Calculated properties

| Formula | Case | Method | Result |
|---|---|---|---|
| Si(OH)(OSiH3)3···CH3CH2SCH3 product complex formed from CH3CH2SH and Si(OCH3)(OSiH3)3 in the gas phase | singlet; second reactant: a molecular model of a methoxy group; surface modeled: silica | ωB97X-D3(BJ) | relative entropy at 298 K and 1 bar (vs. separated reactants) -186.5 J/(mol K); q_Hirshfeld (first reactant fragment) 0.21 e |
| the reactant complex of the gas-phase abstraction Ru(EtCp)(dmpd) + CH3 → Ru(cyclo[C(CH2CH2)CHCHCHCH])(dmpd) + CH4 | doublet; dmpd: 2,4-dimethylpentadienyl | ωB97X-D3(BJ) | relative entropy at 298 K and 1 bar (vs. separated reactants) -136.5 J/(mol K); ruthenium–carbon interatomic distance for the additional bond joining the reactants 2.08 angstrom; Mayer bond order of the additional Ru–C bond between the two reactants 0.99; q_Hirshfeld (first reactant fragment) 0.21 e; net spin population on the first reactant fragment 0.95 |
| the reactant complex of the gas-phase reaction MoO2Br2 + Si(NH2)4 → MoO(NHSi(NH2)3)(OH)Br2 | singlet; second reactant: a molecular model of an amino group; surface modeled: silicon nitride | ωB97X-D3(BJ) | relative entropy at 298 K and 1 bar (vs. separated reactants) -186.4 J/(mol K); molybdenum–nitrogen interatomic distance for the additional bond joining the reactants 2.39 angstrom; Mayer bond order of the additional Mo–N bond between the two reactants 0.34; q_Hirshfeld (first reactant fragment) -0.29 e |
| post-reaction complex of the gas-phase protolysis IrCl(CO)3 + CH3OH → Ir(CH3O)(CO)3 + HCl | total electron spin 0 | ωB97X-D3(BJ) | relative entropy at 298 K and 1 bar (vs. separated reactants) -148.4 J/(mol K); q_Hirshfeld (first reactant fragment) -0.11 e |
| intermediate species in the vapor-phase ligand exchange of NbBr5 with Al(CH3)3 producing Nb(CH3)Br4 and Al(CH3)2Br | S = 0, new bonds formed and old bonds not yet broken | ωB97X-D3(BJ) | relative entropy at 298 K and 1 bar (vs. separated reactants) -191.0 J/(mol K); niobium–hydrogen interatomic distance for the additional bond joining the reactants 2.29 angstrom; Mayer bond order of the additional Nb–H bond between the two reactants 0.14; q_Hirshfeld (first reactant fragment) 0.07 e |
| product complex of the gas-phase ligand exchange Ir(C2H4)2Cp + Al(CH3)3 → Ir(C2H4)2(CH3) + Al(CH3)2Cp | total electron spin 0 | ωB97X-D3(BJ) | relative entropy at 298 K and 1 bar (vs. separated reactants) -199.2 J/(mol K); iridium–aluminum interatomic distance for the additional bond joining the reactants 2.44 angstrom; Mayer bond order of the additional Ir–Al bond between the two reactants 0.60; carbon–aluminum interatomic distance for the additional bond joining the reactants 2.77 angstrom; Mayer bond order of the additional C–Al bond between the two reactants 0.17; q_Hirshfeld (first reactant fragment) 0.15 e |
| reactant-side complex on the gas-phase pathway from MoF6 + Si(NH2)(OSiH3)3 to Mo(NHSi(OSiH3)3)F5 + HF | singlet; second reactant: a molecular model of an amino group on oxide; surface modeled: silicon oxynitride | ωB97X-D3(BJ) | relative entropy at 298 K and 1 bar (vs. separated reactants) -200.1 J/(mol K); q_Hirshfeld (first reactant fragment) -0.16 e |
| product complex of the gas-phase protolysis Pt(acac)2 + HI → Pt(acac)I + Hacac | singlet; Hacac: acetylacetone (enol), acac: acetylacetonate | ωB97X-D3(BJ) | relative entropy at 298 K and 1 bar (vs. separated reactants) -124.7 J/(mol K); q_Hirshfeld (first reactant fragment) 0.17 e |
| an intermediate of the gas-phase ligand exchange NbCl5 + AlI3 → NbCl4I + AlClI2 | singlet, with both the old and the new bonds | ωB97X-D3(BJ) | relative entropy at 298 K and 1 bar (vs. separated reactants) -167.9 J/(mol K); q_Hirshfeld (first reactant fragment) 0.09 e |
| the reactant complex of the gas-phase reaction Al(CH3)3 + Si(OOH)(OSiH3)3 → Al(OOSi(OSiH3)3)(CH3)2 + CH4 | singlet; second reactant: a molecular model of a hydroperoxide; surface modeled: silica | ωB97X-D3(BJ) | relative entropy at 298 K and 1 bar (vs. separated reactants) -200.9 J/(mol K); aluminum–oxygen interatomic distance for the additional bond joining the reactants 2.03 angstrom; Mayer bond order of the additional Al–O bond between the two reactants 0.38; q_Hirshfeld (first reactant fragment) -0.19 e |
| gas-phase adduct of Ru(C6H6) with SiH2Cl2 preceding oxidative addition to form Ru(SiH2Cl)(C6H6)Cl | spin triplet | ωB97X-D3(BJ) (ωB97X-V for some structures) | relative entropy at 298 K and 1 bar (vs. separated reactants) -124.8 J/(mol K) |
| reactant complex of the gas-phase oxidative addition Ru(Me-amd)2(CO) + H2O → RuH(Me-amd)2(OH)(CO) | singlet; Me-amd: N,N'-dimethylacetamidinate | ωB97X-D3(BJ) | relative entropy at 298 K and 1 bar (vs. separated reactants) -174.6 J/(mol K); q_Hirshfeld (first reactant fragment) -0.09 e |
| an intermediate of the gas-phase protolysis PtCl2(CO)2 + CH3CH(CH3)OH → Pt(CH3CH(CH3)O)Cl(CO)2 + HCl | singlet, whose only reacting bonds are the old H-O and the new Pt-O | ωB97X-D3(BJ) | relative entropy at 298 K and 1 bar (vs. separated reactants) -179.5 J/(mol K); q_Hirshfeld (first reactant fragment) -0.15 e |
| intermediate of the gas-phase ligand exchange NiCp2 + AlCl3 → NiCpCl + AlCpCl2 | spin triplet, original bonds retained alongside the new ones | ωB97X-D3(BJ) | relative entropy at 298 K and 1 bar (vs. separated reactants) -153.6 J/(mol K); q_Hirshfeld (first reactant fragment) 0.24 e; net spin population on the first reactant fragment 1.94 |
| oxidative-addition intermediate for RuH2(PF3)3(g) + H2(g) → RuH4(PF3)3(g) | S = 0, new bonds formed and old bonds not yet broken | ωB97X-D3(BJ) | relative entropy at 298 K and 1 bar (vs. separated reactants) -117.5 J/(mol K); q_Hirshfeld (first reactant fragment) -0.04 e |
| intermediate species in the vapor-phase ligand exchange of NbCl5 with AlH3 producing NbHCl4 and AlH2Cl | S = 0, new bonds formed and old bonds not yet broken | ωB97X-D3(BJ) | relative entropy at 298 K and 1 bar (vs. separated reactants) -143.1 J/(mol K); niobium–aluminum interatomic distance for the additional bond joining the reactants 3.09 angstrom; Mayer bond order of the additional Nb–Al bond between the two reactants 0.23; q_Hirshfeld (first reactant fragment) 0.08 e |
| intermediate of the gas-phase reaction Ru(C2H5)Cp(CO)2 + SiCl(OSiH3)3 → RuCpCl(CO)2 + Si(OSiH3)3(CH2CH3) | singlet, whose only reacting bonds are the old Ru-C and the new Si-C; second reactant: a molecular model of a chloride; surface modeled: silica | ωB97X-D3(BJ) | relative entropy at 298 K and 1 bar (vs. separated reactants) -232.5 J/(mol K); hydrogen–chlorine interatomic distance for the additional bond joining the reactants 2.33 angstrom; Mayer bond order of the additional H–Cl bond between the two reactants 0.15; q_Hirshfeld (first reactant fragment) 0.57 e |
| the reactant complex of the gas-phase ligand exchange PtF6 + AlH(CH3)2 → PtHF5 + Al(CH3)2F | triplet | ωB97X-D3(BJ) | relative entropy at 298 K and 1 bar (vs. separated reactants) -132.2 J/(mol K); fluorine–aluminum interatomic distance for the additional bond joining the reactants 1.82 angstrom; Mayer bond order of the additional F–Al bond between the two reactants 0.67; q_Hirshfeld (first reactant fragment) -0.60 e; net spin population on the first reactant fragment 0.04 |
| product complex of the gas-phase silylation NiCp2 + SiH4 → Ni(SiH3)Cp + CpH | spin triplet | ωB97X-D3(BJ) | relative entropy at 298 K and 1 bar (vs. separated reactants) -100.2 J/(mol K); q_Hirshfeld (first reactant fragment) 0.19 e; net spin population on the first reactant fragment 1.86 |
| the reactant complex of the gas-phase reaction Mo(cyclo[CH2CHCHCHCHCHCH])(CO)2 + Si(OH)2(OSiH3)2 → MoH(cyclo[CH2CHCHCHCHCHCH])(OSi(OH)(OSiH3)2)(CO)2 | singlet; second reactant: a molecular model of a geminal silanol; surface modeled: silica | ωB97X-D3(BJ) | relative entropy at 298 K and 1 bar (vs. separated reactants) -219.1 J/(mol K); molybdenum–silicon interatomic distance for the additional bond joining the reactants 2.50 angstrom; Mayer bond order of the additional Mo–Si bond between the two reactants 0.74; molybdenum–hydrogen interatomic distance for the additional bond joining the reactants 1.71 angstrom; Mayer bond order of the additional Mo–H bond between the two reactants 0.58; carbon–silicon interatomic distance for the additional bond joining the reactants 2.71 angstrom |
| intermediate species in the vapor-phase ligand exchange of Pt(CH2CHCH2)2 with AlCl3 producing Pt(CH2CHCH2)Cl and Al(CH2CHCH2)Cl2 | S = 0, new bonds formed and old bonds not yet broken | ωB97X-D3(BJ) | relative entropy at 298 K and 1 bar (vs. separated reactants) -165.6 J/(mol K); q_Hirshfeld (first reactant fragment) 0.31 e |
| reactant complex of the gas-phase oxygen transfer Ir(MeCp) + N2O → IrO(MeCp) + N2 | spin triplet | ωB97X-D3(BJ) | relative entropy at 298 K and 1 bar (vs. separated reactants) -149.4 J/(mol K); r(Ir-N) for the shorter additional inter-reactant bond 1.84 angstrom; Mayer BO (Ir-N, shorter additional reactant–reactant bond) 1.31; length of the longer additional bond between the reactants (Ir-N) 3.03 angstrom; Ir–N Mayer bond order (longer extra bond linking the reactants) 0.13; q_Hirshfeld (first reactant fragment) 0.22 e |
| association complex formed by AlF3 and SiH2I2 in the gas phase before they exchange ligands to yield AlF2I and SiH2FI | total electron spin 0 | ωB97X-D3(BJ) | relative entropy at 298 K and 1 bar (vs. separated reactants) -149.3 J/(mol K); q_Hirshfeld (first reactant fragment) -0.31 e |
| the reactant complex of the gas-phase reaction HfCpCl3 + HOSiH2OSiH2OH → Hf(OSiH2OSiH2OH)CpCl2 + HCl | singlet; path: proton relay through the neighboring OH; second reactant: a molecular model of a pair of neighbouring silanols; surface modeled: silica | ωB97X-D3(BJ) | relative entropy at 298 K and 1 bar (vs. separated reactants) -233.8 J/(mol K); hafnium–oxygen interatomic distance for the additional bond joining the reactants 2.35 angstrom; Mayer bond order of the additional Hf–O bond between the two reactants 0.34; q_Hirshfeld (first reactant fragment) -0.21 e |